Calculated properties

Q: What does r2SCAN meta-GGA give for LiBa2In (Fm-3m)?
A: The theoretical band gap Eg is 0.0 eV.